Bulk modulus: calculated and measured

clinopyroxene MgGeO3 (C2/c): calculated: r2SCAN+rVV10 133 GPa; AFQMC on the volume (with the RPA's size correction) 118.4 GPa; r²SCAN 128 GPa; r2SCAN+U 128 GPa | measured: 131 GPa (high-clinoenstatite, elastic wave velocity); 127 GPa (high-clinoenstatite, powder, 298 K, Birch-Murnaghan fit with K' fixed at 4, high-pressure XRD)
sphalerite (ZnS): calculated: LDA 85.6 GPa; PET-MAD-S 1.6+D3(BJ) (machine-learned potential) 77.96 GPa; PBEsol+D3(BJ) 84.46 GPa | measured: 77 GPa (zincblende, low-temperature limit)
sphalerite ZnSe: calculated: r2SCANh 65.9 GPa; Stillinger-Weber (force field) 62.51 GPa; r²SCAN 65 GPa; r2SCAN+D4 67.03 GPa; GGA-PBE 56.91 GPa; r2SCAN, Reuss's bound at 300 K 63.3 GPa; GGA-PBEsol 65.53 GPa; PBE0 62.8 GPa | measured: 62 GPa (zincblende, ultrasonic); 61.8 GPa; 62.4 GPa (zincblende); 59 GPa (polycrystal, 298 K)
FeSe (P4/nmm): calculated: r²SCAN 19 GPa | measured: 31 GPa (high-resolution neutron powder diffraction)